DFT results

crystal & symmetry & case & method & remark & result & measured \\
\hline
TiO$_{2}$-II(010) slab & Pbcn & 5.6 Å film & DFT (r2SCAN) & - & ionization energy 7.68 eV & TiO2 (phase not stated): ionisation energy = 7.3 eV \\
GeSi3 & P-4m2 & neutral Si vacancy (next to 4 Si), 64-atom cell & hybrid DFT (HSE06) & doubtful & net spin moment of the cell 2 μB & - \\
SnReS4 & P-6m2 & neutral S vacancy (next to 3 Sn), 24-atom cell, from the pure elements & DFT (PBE) & doubtful: it includes the strain energy of another functional's geometry & defect formation energy 0.61 eV & - \\
Ga$_{6}$Se$_{5}$S & - & two-dimensional crystal & DFT-LDA & - & energy of mixing from GaSe and GaS as such sheets 1.856 meV/atom & - \\